r2SCAN+rVV10//rev-vdW-DF2 run on CH3C(CH)CH3* → CH3C(C)CH3* + H* on Mo(110) (remark: not checked against measurements) finished: surface reaction energy ΔE, each adsorbate in its own cell = -0.50 eV
r2SCAN+rVV10//rev-vdW-DF2 run on SiH4* + Cl* → SiH3* + HCl* step on the (100) surface of CoSi with mixed Co/Si termination (remark: not checked against measurements; the slab's lower magnetic state isn't used) finished: surface reaction energy ΔE, each adsorbate in its own cell = 0.58 eV
optB88-vdW//rev-vdW-DF2 run on cleavage of oxygen from surface-bound MoO2Cl, with MoOCl and O both staying adsorbed, on Mo5Si3(110) terminated by silicon (remark: this method puts whole depositions too far uphill) finished: surface reaction energy ΔE, each adsorbate in its own cell = -0.36 eV
optB88-vdW//rev-vdW-DF2 run on cyclo[C(CH3)CH2CH2CH2CH]* → cyclo[C(CH3)CH2CH2CHCH]* + H* on Al/Sc-terminated Al3Sc(111) (remark: not checked against measurements) finished: surface reaction energy ΔE, each adsorbate in its own cell = -0.08 eV
optB88-vdW//rev-vdW-DF2 run on dissociation of SiHI2* into SiI2* and H* on the Si-terminated TiSi(210) surface (lattice parameters b < c < a) (remark: not checked against measurements; a bond is so stretched that an adsorbate may be little more than its pieces) finished: surface reaction energy ΔE, each adsorbate in its own cell = 0.17 eV
HSE06-D3(BJ)//r2SCAN+rVV10 run on aminated m-HfO2(001) with 3.8 bridging NH2 and 3.8 bridging OH per nm², etch step *Hf + *OH + HF(g) + NH3(g) → *Hf-F + H2O(g) + NH3(g) (HF turning OH into H2O, with NH3 as the proton's relay), 1.06 nm² cell (remark: not checked against measurements; other bonds change too; the surface is metastable, as it has a lower form) finished: ΔE_r from isolated reactants to desorbed products = -0.25 eV, final-state energy before desorption, relative to the separated reactants = -1.75 eV, desorption energy (E_des) of both product molecules = 1.50 eV
rev-vdW-DF2 run on reaction Ni(iPr-dad)2* → Ni(iPr-dad)* + iPr-dad* on Ni/Si-terminated NiSi(111), iPr-dad: 1,4-diisopropyl-1,4-diazabutadiene (remark: this method puts whole depositions too far uphill; the surface itself rearranges) finished: surface reaction energy ΔE, each adsorbate in its own cell = -4.27 eV
rev-vdW-DF2 run on the reaction CHNH* → CNH* + H* on Si-terminated tetragonal WSi2(112) (remark: not checked against measurements; the surface itself rearranges) finished: surface reaction energy ΔE, each adsorbate in its own cell = -0.03 eV
rev-vdW-DF2 run on cleavage of hydrogen from surface-bound CH2OH, with CHOH and H both staying adsorbed, on NbSi2(10-12) terminated by silicon (remark: not checked against measurements; the surface itself rearranges) finished: surface reaction energy ΔE, each adsorbate in its own cell = 0.30 eV
optB88-vdW//r2SCAN+rVV10 run on Cu(111) (clean surface), reaction [C4H4N]* + HfCl4 → Cl* + [C4H4N]HfCl3* at a full inhibitor layer of pyrrole (bound by pyrrole → C4H4N* + ½ H2; 4.0 per nm²), 1.48 nm² cell (remark: not checked against measurements) finished: ΔE_rxn (separated reactants → adsorbed products) = -1.90 eV
ωB97M-V//r2SCAN+rVV10 run on fluorinated α-Al2O3(0001), with 15.3 F per nm², ligand transfer F* + GeCl4 → Cl* + GeFCl3, which hands Cl to a top Al atom (originally bonded to 3 O and 3 F), 1.37 nm² cell (remark: not checked against measurements; a surface atom is also pulled from its site) finished: final-state energy before desorption, relative to the separated reactants = 2.10 eV
r2SCAN+rVV10//rev-vdW-DF2 run on reaction Mo(NH3)* → Mo* + NH3* on Mo/N-terminated β-Mo2N(001) (remark: this method puts whole depositions too far uphill; the program warned about an electronic state) finished: surface reaction energy ΔE, each adsorbate in its own cell = 0.21 eV
ωB97M-V//r2SCAN+rVV10 run on silanol-terminated SiO2(101) in the α-cristobalite structure, α_OH = 4.9 OH/nm² (single silanols only), reaction O-Hf(C5H5)(NMe2)2* + H → O-Hf(C5H5)(NMe2)* + HNMe2 (ligand's removal by a hydrogen atom; following O-H* + HfCp(NMe2)3 → O-Hf(C5H5)(NMe2)2* + HNMe2; the grafted Hf is bonded to one O of the surface), 1.63 nm² cell (remark: not checked against measurements; other bonds change too) finished: reaction energy after desorption of the gaseous product, relative to the separated reactants = -0.42 eV, product-complex energy relative to the separated reactants (products adsorbed, not yet desorbed) = -1.62 eV, E_des of the gaseous product = 1.19 eV
optB88-vdW//r2SCAN+rVV10 run on Ru(0001) (clean surface), reaction RuO4 → RuO4* (between the inhibitors) at a full inhibitor layer of CF3COOH (bound by CF3COOH → C2O2F3* + ½ H2; 6.3 per nm²), 1.57 nm² cell (remark: not checked against measurements; the inhibitors move aside, over an unknown barrier) finished: ΔE_rxn (separated reactants → adsorbed products) = -1.79 eV
RPBE//rev-vdW-DF2 run on Mo(PF3)3(ads) → Mo(PF3)2(ads) + PF3(ads) on Si-terminated t-MoSi2(112) (remark: this method puts whole depositions too far uphill) finished: surface reaction energy ΔE, each adsorbate in its own cell = 0.09 eV
RPBE//rev-vdW-DF2 run on the reaction SiCl3N(CH3)2* → N(CH3)2* + SiCl3* on Ni-terminated δ-Ni2Si(100) (axes b < a < c) (remark: not checked against measurements) finished: surface reaction energy ΔE, each adsorbate in its own cell = -0.45 eV
r2SCAN+rVV10//rev-vdW-DF2 run on reaction Al(N(CH3)2)(CH3)* → Al(N(CH3)2)* + CH3* on Al-terminated γ-TiAl(110) (remark: this method puts whole depositions too far uphill; the slab's lower magnetic state isn't used) finished: surface reaction energy ΔE, each adsorbate in its own cell = 0.97 eV
RPBE//rev-vdW-DF2 run on reaction Ni(acac)* + O* → Ni* + CH3C(O)2CHC(CH3)O* on Ni(111), acac: acetylacetonate (remark: this method puts whole depositions too far uphill) finished: surface reaction energy ΔE, each adsorbate in its own cell = 2.31 eV
optB88-vdW//rev-vdW-DF2 run on the reaction Rh(C2H5)Cl2* → RhCl2* + C2H5* on Al/Rh-terminated RhAl(110) (remark: this method puts whole depositions too far uphill) finished: surface reaction energy ΔE, each adsorbate in its own cell = -0.07 eV
r2SCAN+rVV10//rev-vdW-DF2 run on surface dissociation step H2(ad) → 2 H(ad) on iridium(111) with a pre-existing fluorine coverage of 7.8 atoms per nm², 1.03 nm² cell (remark: not checked against measurements; an adsorbed state may be short-lived) finished: surface reaction energy ΔE, each adsorbate in its own cell = -0.18 eV
rev-vdW-DF2 run on the reaction Rh(CH2CHCH2)* → Rh* + CH2CHCH2* on Rh(211) (remark: this method puts whole depositions too far uphill) finished: surface reaction energy ΔE, each adsorbate in its own cell = -0.13 eV
RPBE//rev-vdW-DF2 run on reaction AlH2(acac)* → AlH(acac)* + H* on Al-terminated θ-CuAl2(001), acac: acetylacetonate (remark: this method puts whole depositions too far uphill; the surface itself rearranges) finished: surface reaction energy ΔE, each adsorbate in its own cell = 0.03 eV
optB88-vdW//rev-vdW-DF2 run on the reaction CH3NCH2* → CH3NCH* + H* on Si/Ti-terminated C54-TiSi2(131) (axes a < b < c) (remark: not checked against measurements) finished: surface reaction energy ΔE, each adsorbate in its own cell = 0.14 eV
optB88-vdW//r2SCAN+rVV10 run on amorphous Si3N4 with 4.3 NH2 and 4.3 NH per nm², reaction N-H* + HfCl4 → N-HfCl3* + HCl at a full inhibitor layer of 1,2-ethanedithiol (bound by ethanedithiol + NH2* → C2H5S2* + NH3; 3.4 per nm²), 1.16 nm² cell (remark: not checked against measurements; its edge-sharing tetrahedra may be unusually reactive; one patch of a glass that a learned potential made; the reference layer relaxed to a lower form; the slab has a lower form) finished: overall energy change of reaction from isolated reactants to isolated products = 0.29 eV
rev-vdW-DF2 run on dissociation of adsorbed CH3NH2 to adsorbed CH3 and NH2 on N-terminated ε-TaN(10-11) (remark: not checked against measurements) finished: surface reaction energy ΔE, each adsorbate in its own cell = -1.40 eV
ωB97M-V//r2SCAN+rVV10 run on hydroxylated cubic bixbyite In2O3(111) with 3.4 bridging OH groups per nm², reaction O-H* + O-GaMe2* → (O)2GaMe* + CH4 (later ligand exchange; following O-H* + GaMe3 → O-GaMe2* + CH4; the grafted Ga is bonded to one O and one OH of the surface), 1.78 nm² cell (remark: not checked against measurements; may be largely strain) finished: reaction energy with products at infinite separation = 1.24 eV, ΔE_rxn (adsorbed products, before desorption) = 1.01 eV, E_des of the gaseous product = 0.23 eV
rev-vdW-DF2 run on the reaction Co(iPr-amd)2* + O* → Co(CH3CH(CH2)NC(CH3)NCH(CH3)CH3)(iPr-amd)* + OH* on Co(0001), iPr-amd: N,N'-diisopropylacetamidinate (remark: this method puts whole depositions too far uphill) finished: surface reaction energy ΔE, each adsorbate in its own cell = -0.25 eV
RPBE//rev-vdW-DF2 run on reaction AlH(N(CH3)3)* → Al(N(CH3)3)* + H* on Al-terminated RuAl(100) (remark: this method puts whole depositions too far uphill) finished: surface reaction energy ΔE, each adsorbate in its own cell = 0.17 eV
rev-vdW-DF2 run on SiN(CH3)2* → N(CH3)2* + Si* on W(110) (remark: not checked against measurements) finished: surface reaction energy ΔE, each adsorbate in its own cell = -0.35 eV
r2SCAN+rVV10 run on non-crystalline GeS2, reaction Ge-S + HF → Ge-F + H-S of one molecule with one Ge-S bond, mean over 3 typical bonds (remark: this method missed its lab check on reaction energies; a learned potential made the glass) finished: reaction energy relative to the gas-phase molecule and the pristine glass (negative = exothermic) = -0.07 eV
r2SCAN+rVV10 run on H-terminated Si(100)-(2×1), one H per dimer atom, etch step F2(g) → F (on a further Si and a further Si) + F (on the site's own Si), with the surface's Si-Si parted (the first reaction of F2 near the Si-Si dimer bond of (*Ge)2(*SiH)SiH; Ge in place of two of the site's Si neighbours), 1.18 nm² cell (remark: not checked against measurements) finished: reaction energy relative to the separated reactants = -6.13 eV
r2SCAN+rVV10//rev-vdW-DF2 run on reaction (Cp)* → cyclo[CCHCHCHCH]* + H* on Si-terminated PtSi(011) (axes b < a < c) (remark: not checked against measurements) finished: surface reaction energy ΔE, each adsorbate in its own cell = -0.19 eV